Calculations on Sr₅Ga₂As (I4/mcm, no. 140) with r2SCAN yield an energy of formation of -0.63 eV/atom.
With r2SCAN, we obtain for Ba5In2 (Ibam) an energy of formation of -0.39 eV/atom.
Calculations on RbLiPbBr₄ (P2₁/m, no. 11) with r2SCAN+rVV10 yield an energy of formation of -1.50 eV/atom.
With r2SCAN+U, we obtain for CdPuO4 (Cmmm) an energy of formation of -2.18 eV/atom.